[HSE06] Zn₆TiO₈ (No. 225): density = 6.014 g/cm³, mean distance to the nearest neighbour = 2.055 Å, mean distance from the Zn site to its 6 nearest neighbours = 2.145 Å